DFT results

According to PBEsol, Y2ScInF12 [I-42m] (remark: doubtful: the cell and its end members may not have kept one structure) has a mixing energy relative to YScF6 and YInF6 in the C2 structure of -2.793 meV per atom.